First-principles data

Calculations on CsNbCl<sub>6</sub> (cesium niobium chloride) (C2/c, #15) with r²SCAN yield an electronic band gap at the r2SCAN level without SOC of 2.58 eV.
Calculations on the Mo-Fe-Pt compound MoFe<sub>2</sub>Pt (I-4m2, #119) with r²SCAN yield an unscreened free-electron (Drude) plasma energy of 3.77 eV, a smallest eigenvalue of the unscreened plasma frequency tensor of 3.18 eV, a lowest-energy plasmon of 12.48 eV, an absorptance averaged over the solar spectrum in the opaque limit of 39 %, a T<sub>lum</sub> (film thickness 10 nm) of 13 % and a width of the hyperbolic region of 0.00 eV.
Calculations on the Y-Ni-Ga compound Y<sub>12</sub>Ni<sub>5</sub>Ga (Immm, #71) with r²SCAN yield a ratio of absorption cross-section to particle volume for a small sphere suspended in water at wavelengths of 400 to 700 nm of 18 μm²/μm³ and a ratio of absorption cross-section to particle volume for a small sphere suspended in water at wavelengths of 700 to 1350 nm of 5.2 μm²/μm³.
Calculations on the Hf-Ni-Ru-Al compound HfNiRuAl (F-43m, #216) with r²SCAN yield a 5d orbital population per Hf atom (occupied states) of 3.0, a normalized first moment of the occupied Hf 5d projected density of states about E<sub>F</sub> of -3.22 eV, a 3d orbital population per Ni atom (occupied states) of 8.8, a normalized first moment of the occupied Ni 3d projected density of states about E<sub>F</sub> of -2.60 eV, a 4d orbital population per Ru atom (occupied states) of 7.5 and a normalized first moment of the occupied Ru 4d projected density of states about E<sub>F</sub> of -2.74 eV.
Calculations on monoclinic PaNiLiSe3 (P2_1/m) with r²SCAN yield a 3d orbital population per Ni atom (occupied states) of 8.8, a centre of gravity of the occupied Ni 3d states with respect to the top of the valence band of -1.61 eV, a 6d orbital population per Pa atom (occupied states) of 2.8, a 5f orbital population per Pa atom (occupied states) of 1.7, a centre of gravity of the occupied Pa 5f states with respect to the top of the valence band of -1.75 eV and a 4p orbital population per Se atom (occupied states) of 4.5.
Calculations on MnV<sub>4</sub>S<sub>8</sub> (manganese vanadium sulfide) (F-43m, #216) with r²SCAN yield a μ<sub>0M</sub> of 0.54 T.
Calculations on K<sub>6</sub>Au<sub>2</sub>HgO (potassium gold mercury oxide) (C2/m, #12) with r²SCAN yield a wavelength of the reflectance dip of 540 nm and a R<sub>min</sub> at the reflectivity dip of 18 %.
Calculations on the Ta-Mn-Fe compound Ta<sub>3</sub>Mn<sub>2</sub>Fe (P4/mmm, #123) with r²SCAN yield a calculated band gap of 0.00 eV.
Calculations on Y<sub>5</sub>SnS<sub>5</sub> (yttrium tin sulfide) (C2/m, #12) with r2SCAN+rVV10 yield a C<sub>44</sub> of 32.6 GPa, a C<sub>55</sub> of 56.5 GPa, a C<sub>66</sub> of 31.7 GPa, a C<sub>15</sub> of -13.7 GPa, a C<sub>25</sub> of 0.2 GPa and a C<sub>35</sub> of 19.8 GPa.
With r²SCAN, we obtain for FrP<sub>2</sub>IO<sub>8</sub> (C2/m, #12) an energy separation between the two highest valence bands of 0.69 eV.
With r²SCAN, we obtain for the Sc-Nb-Ni compound Sc<sub>2</sub>NbNi<sub>9</sub> (P4/mmm, #123) a 3d orbital population per Sc atom (occupied states) of 2.1, a normalized first moment of the occupied Sc 3d projected density of states about E<sub>F</sub> of -2.50 eV, a 4d orbital population per Nb atom (occupied states) of 4.4, a normalized first moment of the occupied Nb 4d projected density of states about E<sub>F</sub> of -3.49 eV, a 3d orbital population per Ni atom (occupied states) of 8.9 and a normalized first moment of the occupied Ni 3d projected density of states about E<sub>F</sub> of -1.89 eV.
With r²SCAN, we obtain for the Ti-Ru-Rh compound Ti<sub>5</sub>RuRh<sub>4</sub> (P4/mmm, #123) an electric field gradient V<sub>zz</sub> at Ru of -1.29 ×10²¹ V/m², a Ru quadrupolar asymmetry parameter η<sub>Q</sub> of 0.00, a Ru NQCC (absolute value) of 14.4 MHz and a highest NQR transition frequency for Ru of 4.31 MHz.
With r²SCAN, we obtain for the La-Pd-Ga-Al compound LaPd<sub>4</sub>GaAl<sub>2</sub> (R-3m, #166) an optical dielectric constant (real part, 633 nm) of -11 and an imaginary part of the relative permittivity at 633 nm of 9.6.
With r²SCAN, we obtain for the Y-Ga-Sn compound YGaSn (P3m1, #156) an electric field gradient V<sub>zz</sub> at Y of 2.76 ×10²¹ V/m², an Y quadrupolar asymmetry parameter η<sub>Q</sub> of 0.00, an electric field gradient V<sub>zz</sub> at Ga of 1.66 ×10²¹ V/m², a Ga quadrupolar asymmetry parameter η<sub>Q</sub> of 0.00, a Ga NQCC (absolute value) of 6.87 MHz and a highest NQR transition frequency for Ga of 3.44 MHz.
With r²SCAN, we obtain for the Zr-Pt-In compound Zr<sub>2</sub>Pt<sub>2</sub>In (P4<sub>2</sub>/mnm, #136) a closest Zr–Pt contact distance of 2.75 Å and a closest Pt–In contact distance of 2.95 Å.
With r²SCAN, we obtain for the Hf-Rh-Cu-Al compound Hf<sub>3</sub>RhCu<sub>2</sub>Al<sub>3</sub> (P-62m, #189) an imaginary part of the dielectric constant due to interband transitions at 3 eV of 15 and an imaginary part of the dielectric constant due to interband transitions at 5 eV of 9.1.